{"compound": "HgZn2S3", "space_group": "No. 9", "method": "Boltzmann equation in r2SCAN", "share of the lattice thermal conductivity that is tunnelling between modes at 300 K by the Boltzmann equation in r2SCAN [%]": 6.35, "ratio of the best direction's lattice thermal conductivity to the worst's at 300 K by the Boltzmann equation in r2SCAN": 1.49, "lattice thermal conductivity in its worst direction at 300 K by the Boltzmann equation in r2SCAN [W/(m K)]": 1.67, "mean width of the phonons, as a share of their frequency, at 300 K by the Boltzmann equation in r2SCAN [%]": 2.13, "mean lattice thermal conductivity in r2SCAN at 300 K [W/(m K)]": 2.11}
{"compound": "Sr2Sn", "space_group": "No. 62", "method": "DFT-r2SCAN", "lattice thermal conductivity along a at 300 K by the Boltzmann equation in r2SCAN [W/(m K)]": 1.02, "lattice thermal conductivity along b at 300 K by the Boltzmann equation in r2SCAN [W/(m K)]": 1.08, "lattice thermal conductivity along c at 300 K by the Boltzmann equation in r2SCAN [W/(m K)]": 1.06, "free path beyond which half of the heat is carried at 300 K by the Boltzmann equation in r2SCAN [nm]": 11.5, "mean lattice thermal conductivity with one isotope of each element at 300 K by the Boltzmann equation in r2SCAN [W/(m K)]": 1.06, "share of the heat-carrying phonons' scattering that is by four-phonon collisions at 300 K by the Boltzmann equation in r2SCAN [%]": 9.0}
{"compound": "Sc4GeTe3", "space_group": "No. 160", "method": "r2SCAN+rVV10", "shear modulus [GPa]": 44, "Young's modulus [GPa]": 108}
{"compound": "CuSi2P3", "space_group": "No. 9", "method": "DFT-r2SCAN", "lattice thermal conductivity along a at 300 K by the Boltzmann equation in r2SCAN [W/(m K)]": 25.99, "lattice thermal conductivity along b at 300 K by the Boltzmann equation in r2SCAN [W/(m K)]": 22.62, "lattice thermal conductivity along c at 300 K by the Boltzmann equation in r2SCAN [W/(m K)]": 24.63, "free path beyond which half of the heat is carried at 300 K by the Boltzmann equation in r2SCAN [nm]": 511.2, "mean lattice thermal conductivity with one isotope of each element at 300 K by the Boltzmann equation in r2SCAN [W/(m K)]": 24.79, "share of the heat-carrying phonons' scattering that is by four-phonon collisions in r2SCAN at 300 K [%]": 4.77}
{"compound": "Ba2InTaO6", "space_group": "No. 225", "method": "DFT-r2SCAN", "lattice thermal conductivity in r2SCAN at 300 K in the best direction [W/(m K)]": 6.65}
{"compound": "Ni5Cu2Sb(116)", "space_group": "No. 139", "system": "ISPIN = 1", "method": "r2SCAN+rVV10", "work function [eV]": 4.8}
{"compound": "PrTa3O9", "space_group": "No. 11", "method": "Meep, on r2SCAN with the gap of HSE06", "wire-grid extinction ratio at 365 nm [dB]": 0.1, "wire-grid transmittance at 365 nm [%]": 96}
{"compound": "LuTa3O9", "space_group": "No. 11", "method": "DFT-HSE06", "computed band gap [eV]": 5.0}
{"compound": "MgAl2GeN4", "space_group": "No. 121", "method": "G0W0@r2SCAN, with spin-orbit coupling where it matters, averaged at 300 K, over all directions", "mean hole mass by G0W0 [mₑ]": 1.78}
{"compound": "CsNbSBr4", "space_group": "No. 5", "method": "DFT-r2SCAN", "volume [Å³/atom]": 35}
{"compound": "ZrMoN2", "space_group": "No. 62", "method": "r2SCAN+rVV10", "free path beyond which half of the heat is carried at 300 K by the Boltzmann equation in r2SCAN [nm]": 36.0, "share of the heat-carrying phonons' scattering that is by four-phonon collisions at 300 K by the Boltzmann equation in r2SCAN [%]": 3.0}
{"compound": "Sn8Te7S", "space_group": "No. 160", "method": "DFT-HSE06", "computed band gap [eV]": 0.0}
{"compound": "CuSbS3", "space_group": "No. 148", "method": "r2SCAN+rVV10 with independent particles and HSE06's gap", "spread of the onset of absorption between polarisations [eV]": 0.66, "electronic permittivity by independent particles": 10.64, "absorption coefficient at 589 nm [per μm]": 15.27}
{"compound": "Y4SiTe3", "space_group": "Cmmm", "system": "(010) surface", "method": "DFT-r2SCAN", "surface energy [J/m2]": 0.6}
{"compound": "Li2O", "space_group": "Fm-3m", "experiment": "refractive index = 1.644 (at 589.3 nm, 293 K)", "method": "r2SCANh, of the electrons alone, at long wavelengths", "birefringence": 0.000, "refractive index": 1.636}
{"compound": "Sb4As3S", "space_group": "Pm", "method": "r2SCAN+rVV10", "density [g/cm³]": 6.09, "energy above competing phases [meV/atom]": 100, "cohesive energy [eV/atom]": 2.89, "states at Fermi level [per eV per atom]": 0.44}
{"compound": "NaCu3Al9", "space_group": "No. 12", "method": "DFT-r2SCAN", "magnetic moment [μB/atom]": 0.0}
{"compound": "Hf2NbIn", "space_group": "No. 63", "system": "spin-orbit: if heavy", "method": "the Boltzmann equation for a metal (on r2SCAN's electron-phonon coupling, with PBEsol's spin-orbit correction)", "phonon-limited resistivity at 300 K [μΩ cm]": 91.21, "phonon-limited resistivity at 300 K along the best direction in r2SCAN, with any correction for spin-orbit coupling [μΩ cm]": 81.45, "ratio of the highest to the lowest resistivity by direction in r2SCAN, with any correction for spin-orbit coupling": 1.29, "mean free path of electrons at 300 K in r2SCAN, with any correction for spin-orbit coupling [nm]": 2.3, "Drude lifetime of the electrons at 300 K in r2SCAN, with any correction for spin-orbit coupling [fs]": 7.2, "resistivity at 300 K of a square wire 8 nm wide in r2SCAN, with any correction for spin-orbit coupling [μΩ cm]": 96.2}
{"compound": "β-CrPO4", "method": "r2SCAN+U", "shear modulus [GPa]": 89, "Young's modulus [GPa]": 219}
{"compound": "Sc2CuSi3", "space_group": "No. 69", "method": "linear response in r2SCAN", "electron-phonon coupling λ in r2SCAN, with any correction for spin-orbit coupling": 0.24}
{"compound": "ZnGaAlO4", "space_group": "Imma", "system": "(110) surface", "method": "DFT-r2SCAN", "surface energy [J/m2]": 1.5}
{"compound": "cubic BaSnO3", "space_group": "Pm-3m", "method": "r2SCANh", "magnetic moment [μB/atom]": 0.0}
{"compound": "ZnMnO3", "space_group": "No. 148", "method": "DFT-HSE06", "computed band gap [eV]": 3.4}
{"compound": "SrPd3O6", "space_group": "No. 65", "method": "DFT-HSE06", "computed band gap [eV]": 1.1}